Computed values

LDA gives tetragonal Ca3 O6 Sc2 (space group I4/mmm) a mean electron effective mass of 1.47 m_e. r2SCAN gives rhombohedral F6 Ga1 Ni1 (space group R-3) (ferromagnetic) (remark: doubtful: it includes the strain energy of another functional's geometry) a formation energy of -2.36 eV/atom. PBEsol predicts that tetragonal Al2 La1 Si1 Zn1 (space group I4mm) has a volume of 19.0 Å³/atom. LDA gives tetragonal As2 Mg6 Sr1 (space group P4/mmm) (under an applied pressure of 3 GPa) a volume of 20.7 Å³/atom. r2SCAN predicts that Sr2RhZn (space group Amm2) has a density of 5.034 g/cm³, a mean distance to the nearest neighbour of 2.829 Å, a lattice constant a of 4.372 Å, a lattice constant b of 4.524 Å, a lattice constant c of 11.46 Å and a shortest distance from Rh to another atom of 2.498 Å. HSE06 gives MgHg2S3 (space group Cc) (-1.2% uniaxial strain along [010]) a lattice constant a of 7.181 Å, a lattice constant b of 12.22 Å, a lattice constant c of 7.206 Å, a density of 5.837 g/cm³, a mean distance to the nearest neighbour of 2.485 Å and a shortest distance from S to its first shell of neighbours of 2.444 Å. PBEsol predicts that orthorhombic N5 Ta2 W3 (space group Amm2) (ε_biax = +2% in the (001) plane) has a volume of 10.6 Å³/atom. HSE06 predicts that tetragonal Cs2 I5 In1 (space group P4/mmm) has a formation energy of -1.24 eV/atom. WC predicts that tetragonal Fe1 Ru2 (space group I4/mmm) has a density of states within about 0.4 eV of the Fermi level of 1.088 states/eV per atom and a largest spin moment on one atom of 1.874 μB. r2SCAN+SOC gives HfTi3P2 (space group I4mm) a volume of 15.4 Å³/atom. r2SCAN gives SiZrTi2O8 (space group P422) a computed band gap of 1.43 eV. PBEsol gives MnMo3Ga4 (space group P4/mmm) (remark: not the ground state) a formation energy of 0.08 eV/atom.